Simulation summary

With AM05, we obtain for Zn2SiO4-V (remark: doubtful: it includes the strain energy of another functional's geometry) an enthalpy of formation of -1.92 eV atom⁻¹. In experiments on Zn2SiO4 (R-3), the formation enthalpy is -1636.7 kJ/mol (298 K).